First-principles data

RPBE//rev-vdW-DF2 gives the reaction SiH3Cl* → SiH2Cl* + H* on Si-terminated CoSi2(111) precovered with 3.4 (EtCp) per nm² (A = 1.49 nm²) (remark: the layer has a lower arrangement that the search missed; the clean surface's cell may differ in width; DFT didn't follow the whole path; the clean surface's value is doubtful; it binds differently on the clean surface) a transition-state destabilisation relative to the clean surface, both energies referenced to the gas (positive = less stable) of 1.62 eV.

HSE06 gives an O interstitial near where HfO2 meets the (0001) face of GaN (4.4 Å from interface 2 into the amorphous HfO2, N-polar (000-1) GaN/HfO2, 3 Hf + 1 O neighbours in charge state 0, 4 Hf in charge state -2) (remark: one site in one model) a spin-only total magnetic moment of the supercell, charge state -1 of 1 Bohr magnetons, a shortest interatomic distance from the O atom to a bonded neighbour, Hf, charge state -1 of 2.044 Å, an IAO-based partial atomic charge on O at total charge -1 of -0.64 e and a maximum Hirshfeld spin moment on a single atom (O), charge state -1 of 0.58 Bohr magnetons.